First-principles data

silver tetracyanoborate [P-43m, no. 215], Y_Ag, 1-in-4 replacement; PBEsol; net magnetic moment of the simulation cell (spin only) 2 μ_B; maximum local spin moment 0.286 μ_B
At2BrCl5 [Cm, no. 8]; r²SCAN+D3(BJ) (remark: doubtful: it relaxed to a cell whose proportions differ from the given one's by over 8%); ΔEf -0.54 eV per atom
cesium titanium telluride (CsTiTe2) [C2/c, no. 15]; PBEsol; Debye temperature from elastic constants 113.0 K
Mg4La3Sc intermetallic [P4/mmm, no. 123], Li_Mg (9-fold site), with 12.5% lithium; r2SCAN; unit cell dimension a 3.850 Å; c-axis length 15.71 Å; average distance from the dopant site to its 9 nearest neighbors 3.289 Å; relative change in volume per atom -0.591 %